{"formula": "MgZn5S6", "sg": "Cm", "case": "+3% uniaxial strain along [001], other dimensions held", "xc": "PET-MAD-S 1.6+D3(BJ) (machine-learned potential)", "total energy per atom referenced to zero strain [meV per atom]": 6.109, "uniaxial tensile stress (negative in compression) [GPa]": 3.260}
{"formula": "rhombohedral GeSb2S4", "sg": "R3m, No. 160", "case": "-1.5% equibiaxial strain in (0001)", "xc": "LDA", "total energy per atom referenced to zero strain [meV per atom]": 3.357, "average in-plane normal stress (+ tensile, − compressive) [GPa]": -1.710}
{"formula": "orthorhombic CuIn5S4Se4", "sg": "Cmm2, No. 35", "case": "-4.5% [010] uniaxial strain", "xc": "PBE", "total energy per atom referenced to zero strain [meV per atom]": 8.700, "uniaxial tensile stress (negative in compression) [GPa]": -2.269}
{"formula": "AuI", "sg": "P42/ncm", "case": "+1.5% biaxial strain in the (001) plane", "xc": "LDA", "total energy per atom referenced to zero strain [meV per atom]": 1.659, "average in-plane normal stress (+ tensile, − compressive) [GPa]": 0.594}
{"formula": "trigonal Mo2SeTe3", "sg": "P3m1, No. 156", "case": "+1.5% [11-20] uniaxial strain", "xc": "rev-vdW-DF2", "total energy per atom referenced to zero strain [meV per atom]": 1.957, "uniaxial tensile stress (negative in compression) [GPa]": 1.776}
{"formula": "Sn2CO2", "case": "nanosheet, in-plane strain: +1.5%, biaxial", "xc": "MACE-MPA-0+D3(BJ) (machine-learned potential)", "total energy per atom referenced to zero strain [meV per atom]": 3.045, "average in-plane stress (tensile positive) [N/m]": 1.351}
{"formula": "rhombohedral Ru3WO8", "sg": "R-3, No. 148", "case": "+2.4% (0001) biaxial strain, out-of-plane dimension fixed", "xc": "PET-OMAD-S (machine-learned potential)", "total energy per atom referenced to zero strain [meV per atom]": 22.21, "average in-plane normal stress (+ tensile, − compressive) [GPa]": 14.60}
{"formula": "cubic Si5C3", "sg": "P-43m, No. 215", "case": "+1.5% equibiaxial strain in (001)", "xc": "Tersoff (force field)", "total energy per atom referenced to zero strain [meV per atom]": 6.712, "average in-plane normal stress (+ tensile, − compressive) [GPa]": 5.128}
{"formula": "demicheleite-(Cl) (bismuth sulfochloride)", "case": "+1.5% [001] uniaxial strain", "xc": "PET-OMat-S+D3(BJ) (machine-learned potential)", "total energy per atom referenced to zero strain [meV per atom]": 0.187, "uniaxial tensile stress (negative in compression) [GPa]": 0.140}
{"formula": "monoclinic In4AsPSb2", "sg": "Pm, No. 6", "case": "+1% [100] uniaxial strain", "xc": "PET-OMAD-S (machine-learned potential)", "total energy per atom referenced to zero strain [meV per atom]": 0.326, "uniaxial tensile stress (negative in compression) [GPa]": 0.363}
{"formula": "orthorhombic Ba2TiSnO6", "sg": "Amm2, No. 38", "case": "-1% [001] uniaxial strain", "xc": "PBE", "total energy per atom referenced to zero strain [meV per atom]": 0.876, "uniaxial tensile stress (negative in compression) [GPa]": -1.769}
{"formula": "PbSnO2", "case": "nanosheet, +0.5% in-plane uniaxial strain perpendicular to the shortest lattice vector", "xc": "MACE-MPA-0 (machine-learned potential)", "total energy per atom referenced to zero strain [meV per atom]": 0.035, "uniaxial stress (tension positive) [N/m]": 0.055}
{"formula": "tetragonal AlInB2Sb4", "sg": "P-4m2, No. 115", "case": "+2% (110) biaxial strain, out-of-plane dimension fixed", "xc": "PET-OMat-S (machine-learned potential)", "total energy per atom referenced to zero strain [meV per atom]": 8.280, "average in-plane normal stress (+ tensile, − compressive) [GPa]": 2.524}
{"formula": "GeSi3O8", "sg": "P-4", "case": "+1.6% biaxial strain in the (001) plane", "xc": "rigid-ion Morse (force field)", "remark": "doubtful", "total energy per atom referenced to zero strain [meV per atom]": 3.417, "average in-plane normal stress (+ tensile, − compressive) [GPa]": 1.862}
{"formula": "cubic In3GaP4", "sg": "P-43m, No. 215", "case": "-3% [110] uniaxial strain", "xc": "PBE+D3(BJ)", "total energy per atom referenced to zero strain [meV per atom]": 7.021, "uniaxial tensile stress (negative in compression) [GPa]": -3.014}
{"formula": "hexagonal NiPt", "sg": "P-6m2, No. 187", "case": "+3.6% uniaxial deformation along [0001], cell otherwise fixed", "xc": "PBEsol", "remark": "doubtful", "total energy per atom referenced to zero strain [meV per atom]": 17.34}
{"formula": "Fe2CoPd", "sg": "P4/mmm", "case": "-4.5% biaxial strain in the (001) plane, other dimensions held", "xc": "PET-OMat-S (machine-learned potential)", "total energy per atom referenced to zero strain [meV per atom]": 36.06, "average in-plane normal stress (+ tensile, − compressive) [GPa]": -1.812}
{"formula": "InGa5AlSb7", "sg": "R3m", "case": "+2.4% biaxial strain in the (10-10) plane", "xc": "PET-MAD-S 1.6 (machine-learned potential)", "total energy per atom referenced to zero strain [meV per atom]": 9.953, "average in-plane normal stress (+ tensile, − compressive) [GPa]": 2.170}
{"formula": "orthorhombic Pb3ZrTi2O9", "sg": "Pmm2, No. 25", "case": "+0.75% [100] uniaxial strain", "xc": "PBEsol", "total energy per atom referenced to zero strain [meV per atom]": 0.330, "uniaxial tensile stress (negative in compression) [GPa]": 1.107}
{"formula": "w-BN", "sg": "P63mc", "case": "+1.5% biaxial strain in the (0001) plane", "xc": "PET-MAD-S 1.6 (machine-learned potential)", "total energy per atom referenced to zero strain [meV per atom]": 8.237, "average in-plane normal stress (+ tensile, − compressive) [GPa]": 14.46}
{"formula": "TiN (titanium nitride)", "case": "+2.25% equibiaxial strain in (001)", "xc": "MEAM (force field)", "total energy per atom referenced to zero strain [meV per atom]": 19.30, "average in-plane normal stress (+ tensile, − compressive) [GPa]": 13.56}
{"formula": "YInTe2Cl2", "case": "sheet, +4.8% biaxial strain in its plane", "xc": "PET-OMAD-S (machine-learned potential)", "total energy per atom referenced to zero strain [meV per atom]": 21.61, "average in-plane stress (tensile positive) [N/m]": 1.281}
{"formula": "Cu2CdTiS4", "sg": "I-42m", "case": "-1.5% biaxial strain in the (110) plane", "xc": "PET-MAD-S 1.6 (machine-learned potential)", "total energy per atom referenced to zero strain [meV per atom]": 2.845, "average in-plane normal stress (+ tensile, − compressive) [GPa]": -1.573}
{"formula": "10H-zinc sulfide", "sg": "P6_3mc, No. 186", "case": "+3% equibiaxial strain in (10-10)", "xc": "PBE", "total energy per atom referenced to zero strain [meV per atom]": 13.98, "average in-plane normal stress (+ tensile, − compressive) [GPa]": 3.598}